Simulation summary

1. ordered Mg0.5Zn0.5S (space group I-42d): HSE06 complexity factor of the electrons in HSE06 1, electron mass in HSE06, in the lightest direction 0.24 mₑ, electron mass in HSE06, in the heaviest direction 0.24 mₑ, least vertical distance from the electrons' band to the next, near its edge, in HSE06 0.56 eV, assured complexity factor of the electrons in HSE06 1, assured density-of-states mass of the electrons in HSE06 0.24 mₑ
2. InP(100) (F-43m) contacted by Rh(100) (Fm-3m): r2SCAN+rVV10 with HSE06 band edges (remark: this method failed a lab check: a barrier's change between two metals on one substrate) electron barrier 0.322 eV, hole barrier 1.06 eV [measured: Rh on InP: Schottky barrier for holes 0.81 eV (in hydrogen)]
3. Ta2O5(100) (C2/c) deposited on SeO2(100) (P42/mbc): r2SCAN+rVV10 work of separation 0.471 J/m², shortest distance across 2.24 Å, interface dipole 0.649 eV
4. Rb2PbCl6(110) (Fm-3m) on top of GeS(001) (Pnma): r2SCAN+rVV10 with HSE06 band edges valence offset (film less substrate) -2.16 eV, conduction offset (film less substrate) -1.57 eV
5. Ca3AsN(100) (Pnma) deposited on GaP(110) (F-43m): r2SCAN+rVV10 work of separation 1.09 J/m², shortest distance across 1.92 Å, interface dipole -2.87 eV
6. Au(100) (Fm-3m) deposited on Sr2Ta2O7(010) (Cmcm), lattice match 2: r2SCAN+rVV10 shortest distance across 2.55 Å, interface dipole 0.747 eV
7. PbTiO3(210) (P4mm) deposited on GaSb(100) (F-43m), lattice match 4: r2SCAN+rVV10 work of separation 1.05 J/m², shortest distance across 1.84 Å, interface dipole -0.271 eV
8. P4/nmm Bi2OS2(001) on Fm-3m Li2O(111): r2SCAN+rVV10 with HSE06 band edges valence offset (film less substrate) -0.136 eV, conduction offset (film less substrate) -5.86 eV
9. I4/mmm TaNi2(001) on Pnma LaGaO3(100): r2SCAN+rVV10 (remark: this method failed a lab check: work of separation) work of separation 1.91 J/m²
10. GaAs/Al0.4375Ga0.5625As on AlAs0.875Sb0.125(001): HSE06 + spin-orbit coupling electron barrier from the first layer into the second 0.362 eV, hole barrier from the first layer into the second 0.263 eV, calculated first layer's gap 1.11 eV, calculated second layer's gap 1.74 eV
11. zircon-type ScPO4 (space group I41/amd): r²SCAN shear modulus 88 GPa, Young's modulus 226 GPa
12. MgS1−xTex (x = 0.375)–MgS1−xSex (x = 0.6875) heterointerface on InP(001): HSE06 + spin-orbit coupling electron barrier from the first layer into the second -0.166 eV, hole barrier from the first layer into the second 1.09 eV, calculated first layer's gap 2.73 eV, calculated second layer's gap 3.65 eV
13. HfB2(0001) (P6/mmm) deposited on ErAuSn(110) (F-43m): r2SCAN+rVV10 (remark: this method failed a lab check: work of separation) work of separation 3.32 J/m²
14. LaCuOS(102) (P4/nmm) on top of NaCl(100) (Fm-3m): r2SCAN+rVV10 with HSE06 band edges valence offset (film less substrate) 3.31 eV, conduction offset (film less substrate) -0.520 eV
15. Im-3m Nb(110) on Cmcm YBO3(100): r2SCAN+rVV10 with HSE06 band edges (remark: this method failed a lab check: a barrier's change between two metals on one substrate) electron barrier 2.35 eV, hole barrier 4.77 eV
16. Mo(110) deposited on Hf-terminated orthorhombic perovskite-structured SrHfO3(101): r2SCAN+rVV10 spacing 1.82 Å
17. BN on PbFI: r2SCAN+rVV10 with HSE06 band edges electron barrier from the lower sheet into the upper 3.10 eV
18. ZnWO4(110) (P2/c) deposited on Sr4As2O(001) (I4/mmm), lattice match 2: r2SCAN+rVV10 work of separation 1.32 J/m², shortest distance across 2.38 Å, interface dipole 1.81 eV
19. ScF3(110) (Pm-3m) on top of CuGaSe2(110) (I-42d): r2SCAN+rVV10 with HSE06 band edges valence offset (film less substrate) -5.79 eV, conduction offset (film less substrate) 1.64 eV
20. YNiSb(110) (F-43m) on top of LaAlO3(10-14) (R-3c): r2SCAN+rVV10 with HSE06 band edges valence offset (film less substrate) 4.28 eV, conduction offset (film less substrate) -0.566 eV
21. 1L-Sb2Te2Se/1L-SnS2: HSE06 with r2SCAN's spin-orbit shift calculated lower sheet's gap 2.46 eV, calculated upper sheet's gap 0.762 eV
22. BaBiO3(001) (C2/m) contacted by Ag3Sn(100) (Pmmn): r2SCAN+rVV10 with HSE06 band edges (remark: this method failed a lab check: a barrier's change between two metals on one substrate) electron barrier 0.111 eV, hole barrier 0.477 eV
23. Li2Te(110) (Fm-3m) contacted by Ti3B4(001) (Immm), lattice match 2: r2SCAN+rVV10 with HSE06 band edges (remark: this method failed a lab check: a barrier's change between two metals on one substrate) electron barrier 0.585 eV, hole barrier 2.33 eV
24. Rh(111) deposited on ZrO2(101) (tetragonal zirconia type): r2SCAN+rVV10 with HSE06 band edges electron barrier 2.33 eV
25. Fm-3m ThGe(100) on Immm LiC(112): r2SCAN+rVV10 shortest distance across 1.93 Å, interface dipole 0.894 eV
26. Tm–Ga2AsSb(001) interface: r²SCAN interface energy -3.43 J/m²
27. Pt3Al on amorphous HfO2: r²SCAN (remark: a learned potential made the glass; this method failed a lab check: effective work function on HfO₂) effective work function 4.76 eV
28. SnO2(110) (P42/mnm) on top of HfO2(11-1) (P21/c): r2SCAN+rVV10 with HSE06 band edges valence offset (film less substrate) -0.558 eV, conduction offset (film less substrate) -3.37 eV
29. Amm2 BaTiO3(100) on P-3m1 SrZn2As2(10-11): r2SCAN+rVV10 work of separation 1.20 J/m², shortest distance across 2.29 Å, interface dipole 0.0161 eV
30. TiN–CdZnTe2(110) interface: r2SCAN with HSE06 band edges (remark: this method failed a lab check: a barrier's change between two contacts on one III–V crystal; this method failed a lab check: a barrier's change between two nitrides or other such compounds on Si or Ge) electron barrier 0.445 eV, hole barrier 1.03 eV
31. ScHf5N6 (space group C2/m): r2SCAN+rVV10 work of adhesion to Mg(0001) by r2SCAN+rVV10 1.32 J/m²
32. Rb2SnCl6(110) (Fm-3m) contacted by Ag(110) (Fm-3m): r2SCAN+rVV10 with HSE06 band edges (remark: this method failed a lab check: a barrier's change between two metals on one substrate) electron barrier 0.103 eV, hole barrier 3.67 eV